tetragonal Cs$_2$NiO$_2$ [I4/mmm, tetragonal] / DFT (r2SCAN) / ρ: 4.50 g/cm3 / energy above the convex hull of competing phases: -52 meV per atom / E$_{coh}$: 3.64 eV per atom
trigonal Bi$_2$GaTe$_3$Cl$_3$ [P31m, trigonal] / r2SCAN+rVV10 / ρ: 5.77 g/cm3 / energy above the convex hull of competing phases: 64 meV per atom / E$_{coh}$: 2.88 eV per atom